compound; symmetry; system; method; remark; result; experimental value
NbO3Sr; P4/mbm; +1.6% [001] uniaxial strain; r²SCAN; -; electronic density of states near the Fermi level (within about 0.2 eV) 0.253 states/eV per atom; -
CGe2Si; P-4m2; (100) in-plane biaxial strain of -2%; GFN1-xTB (tight binding); -; volume 18 Å^3/atom; -
ZrPdS4; P2/m; +2.4% biaxial strain in the (100) plane, other dimensions held; rVV10; without LO-TO splitting; top zone-centre optical mode 308 cm⁻¹; -
BaO6PbTi2; Amm2; -; WC; -; formation enthalpy -2.9 eV/atom; -
ScAlO3; R32; -; MACE-MPA-0+D3(BJ) (machine-learned potential); -; B0 198 GPa; ScAlO3 (GdFeO3-type perovskite, Pnma): bulk modulus = 218 GPa (isothermal, from high-pressure compression)
Hf2N8Ti3Zr3; P2/m; (001) in-plane biaxial strain of -3%; GGA-PBEsol; -; "cell length a 6.053 angstrom; b lattice parameter 3.035 angstrom; c-axis lattice parameter 8.964 angstrom; theoretical density 8.936 g/cc; mean nearest-neighbour (NN) spacing 2.120 angstrom; minimum distance from N to its nearest neighbors 2.075 angstrom"; -
CHgOSn; R3m; +3.6% [1-100]/[0001] shear strain; GGA-PBE; doubtful; longest center-to-vertex distance in the Hg coordination polyhedron 2.525 angstrom; -
NaInO2; R-3m; on the lattice of AgInO2; PBE+D3(BJ); -; "C11 161.6 GPa; C12 60.89 GPa; C13 53.49 GPa; C33 272.2 GPa; C44 -36.28 GPa"; -
NbPZr; Pnma; -; GGA-PBEsol; -; longest center-to-vertex distance in the Nb coordination polyhedron 2.769 angstrom; -
Gd2GeSi; Amm2; (001) in-plane biaxial strain of +0.8%; PET-OMat-S (machine-learned potential); -; "energy difference ΔE with respect to the unstrained lattice 1.632 meV/atom; mean in-plane stress σ∥ (positive = tensile) 1.373 GPa"; -
cubic perovskite Cl3CsPb; -; -; PBE+D3; -; B0 27 GPa; bulk modulus = 20.5 GPa (cubic perovskite, 323 K, adiabatic, from single-crystal constants, pulse ultrasonic elastic constants)
BaFe2Ga2O7; C2/c; -; PBE+U; -; largest atomic spin magnetic moment 4.190 μB; -
GaS4V; Cmmm; pressurized to 10 GPa; GGA-PBEsol; -; electronic density of states near the Fermi level (within about 0.2 eV) 0.401 states/eV per atom; -
C2GeSi2Sn; Imm2; under uniaxial strain of +1% in the [010] direction, other dimensions fixed; MACE-MPA-0 (machine-learned potential); -; "energy difference ΔE with respect to the unstrained lattice 0.553 meV/atom; uniaxial stress (tension positive) 1.165 GPa"; -
Sc5In3N8; Pmm2; +2.4% uniaxial strain along [010]; PW91; doubtful; directional harmonic mean hole mass ⟨1/mh*⟩⁻¹ 0.611 mₑ; -
MgO5Zn4; R3m; (0001) in-plane biaxial strain of +1.5%; rigid-ion Morse (force field); -; "energy difference ΔE with respect to the unstrained lattice 3.991 meV/atom; mean in-plane stress σ∥ (positive = tensile) 3.586 GPa"; -
O5PTa; C2/c; -3.6% biaxial strain parallel to (100), zero out-of-plane strain; r²SCAN; -; "energy difference ΔE with respect to the unstrained lattice 26.54 meV/atom; mean in-plane stress σ∥ (positive = tensile) -9.303 GPa"; -
vacancy-ordered double perovskite Cl6K2Sn; Fm-3m; -; GGA-PBE; doubtful: it includes the strain energy of another functional's geometry; formation enthalpy -1.5 eV/atom; formation enthalpy = -1518 kJ/mol (single crystal, 298 K)
SiGe3O8; Cmmm; -; GGA-PBE; -; ΔE vs. Immm order -2.421 meV/atom; -
GeSi4Sn2; R3m; -; SevenNet-0 (machine-learned potential); -; "C44 12.74 GPa; Poisson's ratio (Voigt–Reuss–Hill average) 0.370; Vickers hardness HV from an empirical formula 2.543 GPa; speed of sound (longitudinal, polycrystalline) 4.462 km s⁻¹; transverse elastic wave velocity in the polycrystal 2.025 km s⁻¹; Debye characteristic temperature from elastic data 234.4 K"; -
HfSeTe; P2/m; -; PBE+D3(BJ); -; volume 27 Å^3/atom; -
CdMg2Se4Zn; Pm; -; GGA-PBEsol; without LO-TO splitting; top zone-centre optical mode 306 cm⁻¹; -
La2O9Sc2Y2; P3m1; -; LDA; -; me* 1.56 mₑ; -
CaGa2Zn2; P4/nmm; lattice parameters set to BaZn2Ga2 values; PW91; -; calculated bandgap 0.0 eV; -
Al3N4Sc; P3m1; -; LDA; -; directional harmonic mean hole mass ⟨1/mh*⟩⁻¹ 1.333 mₑ; -
AgBi2; R-3m; -; r²SCAN+rVV10; -; formation enthalpy 0.2 eV/atom; -
Ca2O6PbTi; P4/mmm; -; RPBE; -; volume 14 Å^3/atom; -
SrCaTi2O6; Fm-3m; -; HSE03; -; calculated bandgap 3.1 eV; -
OPtTe; P3m1; -; rev-vdW-DF2; doubtful; electronic density of states near the Fermi level (within about 0.2 eV) 0.101 states/eV per atom; -
Cs3RbLi2In2Cl12; R3m; -; PET-MAD-S 1.6 (machine-learned potential); -; volume 28 Å^3/atom; -
BiNaP2Se6; P21; (001) in-plane biaxial strain of -1%; HSE06@PBE; doubtful: the k-points may have missed a band edge, or a crossing of bands; calculated minimum direct band gap 2.580 eV; -
Al2Ga2O8Si; C2/m; -; MACE-MPA-0 (machine-learned potential); -; formation enthalpy -2.6 eV/atom; -